Calculated properties

* GaInY2N4 in P2/m: DFT (PBEsol) Debye temperature from elastic wave velocities 442.6 K
* bcc Fe in Im-3m, started as bcc: MEAM (force field) Debye temperature from elastic wave velocities 484.2 K; vs experiment: Debye temperature = 470 K (α, bulk)
* BiSe in P63/mmc: GFN1-xTB (tight binding) Debye temperature from elastic wave velocities 231.9 K
* ordered Hf0.5Ti0.5N in P4/mmm, keeping the HfZrN2 lattice: DFT (PBE) Debye temperature from elastic wave velocities 544.7 K
* TaWC in P3m1, on the lattice of HfWC: DFT (PBEsol) Debye temperature from elastic wave velocities 413.8 K
* Ga2AlP3 in I-4m2, on the lattice of Ga2AlAs3: DFT (LDA) Debye temperature from elastic wave velocities 447.7 K
* Heusler Ru2FeSn: DFT (r2SCAN) Debye temperature from elastic wave velocities 417.3 K
* YSi2TaO8 in I-4m2: DFT (PBEsol) Debye temperature from elastic wave velocities 622.2 K